Compound; Symmetry; Case; Theory; Remark; Aluminum-27 A-tensor principal value closest to zero [MHz]; Intermediate-magnitude principal component of A(²⁷Al) [MHz]; Largest-magnitude principal value of the ²⁷Al hyperfine tensor [MHz]
wurtzite aluminium nitride; P6_3mc, no. 186; Hf at the Al position (HfAl), charge -1, spin 1, about Cs symmetry, nucleus: Al with 4 N at 1.87 to 1.90 Å, 3.07 Å from the atom with the most spin; HSE06; "the ground state is unsure; the isotropic part lacks core polarization"; 14.8; 15.3; 15.7
theta-Al2O3; C2/m; interstitial H next to interstitial H, charge -1, spin 1/2, about C1 symmetry, nucleus: Al with 4 O at 1.76 to 1.83 Å and 1 H at 2.00 Å, 2.0 Å from the atom with the most spin; HSE06; "this charge is never the stable one; the isotropic part lacks core polarization"; 3.18; 3.32; 26.2